DFT (r2SCAN) gives the (11-21) surface of Ag2Ga (P-62m) a r2SCAN molecular adsorption energy of H$_2$O of -0.30 eV.